Computed values

Crystal  Symmetry  Case  Theory  Theoretical energy band gap [eV]
O2Se  P2_12_12_1  pressure: 1 GPa  HSE06+D3  4.86
Ba3CoC4  C2/m  -  optB86b-vdW  0.00